Task: estimate the r2SCAN with HSE06 band edges result for the point defect $\mathrm{Se_{O}}$ in rhombohedral YOF (remark: a charge may not be stable; the carriers may be the host's own; the host's gap may be too narrow; the carriers probably lie mostly on the host's atoms).
Answer: (-2/-3) triple acceptor level above the valence band 6.40 eV, (-2/-3) triple acceptor level below the conduction band 0.24 eV, (-3/-4) transition level above the valence band 6.56 eV and (-3/-4) transition level below the conduction band 0.08 eV